DFT results

Formula	Space group	Case	Functional	Result
SrPb3O	P4/nmm, #129	-	r²SCAN	formation energy -1.10 eV per atom
Re4Al3	I4/mmm, #139	-	r²SCAN	volume 14.1 Å³ per atom
MgHfZr	I4mm	-	r²SCAN, from the Fermi surface	mean plasma frequency 3.13 eV
chalcopyrite AgAlSe2	-	carriers: both	HSE	least vertical distance from the electrons' band to the next, near its edge, in HSE06 0.95 eV; least vertical distance from the electrons' band to the next, near its edge, in HSE06, up to 5 eV 0.95 eV; hole mass in HSE06, in the lightest direction 0.70 mₑ; hole mass in HSE06, in the heaviest direction 1.10 mₑ; density-of-states mass of the holes in HSE06 1.00 mₑ; assured density-of-states mass of the holes in HSE06 0.99 mₑ
TiTc3	Fm-3m	-	r²SCAN	net magnetic moment 0.00 μB per atom
Cr9C7N2	Amm2, #38	-	r²SCAN	net magnetic moment 0.00 μB per atom
V3B4	P-4m2	-	r²SCAN	resistivity at 300 K of a square wire 8 nm wide in r2SCAN 24.5 μΩ cm
La4YbSi3O13	P63, #173	-	r²SCAN	calculated band gap 0.51 eV
Li6ScGaN4	I213	-	r²SCAN with the gap of HSE06, with independent particles	film's extinction coefficient k at 193 nm 1.57; film's refractive index n at 193 nm 2.57
ordered Ga0.5Al0.5N	Pna21, #33	-	r²SCAN	lattice thermal conductivity along a at 300 K by the Boltzmann equation in r2SCAN 107.32 W/(m K); lattice thermal conductivity along b at 300 K by the Boltzmann equation in r2SCAN 105.80 W/(m K); lattice thermal conductivity along c at 300 K by the Boltzmann equation in r2SCAN 109.90 W/(m K); free path beyond which half of the heat is carried at 300 K by the Boltzmann equation in r2SCAN 831.4 nm; mean lattice thermal conductivity with one isotope of each element at 300 K by the Boltzmann equation in r2SCAN 112.07 W/(m K); share of the heat-carrying phonons' scattering that is by four-phonon collisions at 300 K by the Boltzmann equation in r2SCAN 2.0 %
aleksite (PbBi2Te2S2)	R-3m, #166	(0001) slab	r²SCAN+rVV10	surface energy 0.15 J/m²
Sr2Te5Cl2	Cmcm, #63	wavelength: 633, thickness: 10	r²SCAN, for the best-conducting or the mean polarisation	energy of the lowest plasmon for the best-conducting or the mean polarisation 4.05 eV